Calculated properties

DD-PBE0 on HSE06 geometries predicts that substitutional Zr in cubic diamond (C) (charge +1, spin 1/2, about Cs symmetry, nucleus: C with 4 C at 1.51 to 1.55 Å, 2.25 Å from the atom with the most spin, mean of 2 alike) has a ¹³C Fermi contact term a of 8.82 MHz, a ¹³C anisotropic hyperfine parameter b (A∥ = a + 2b) of 2.06 MHz and a net unpaired spin inside the atomic Voronoi polyhedron of 0.014 electrons. r2SCAN on HSE06 geometries predicts that S on Si's site in 4H-SiC (P63mc) (4H polytype, charge -1, spin 1/2, on the quasi-cubic site of Si, about Cs symmetry, nucleus: C with 4 Si at 1.88 to 1.89 Å, 2.96 Å from the atom with the most spin, mean of 2 alike) (remark: in a test radical the isotropic part was over 25% off the all-electron value) has a ¹³C Fermi contact term a of 20.2 MHz and a ¹³C anisotropic hyperfine parameter b (A∥ = a + 2b) of 0.29 MHz.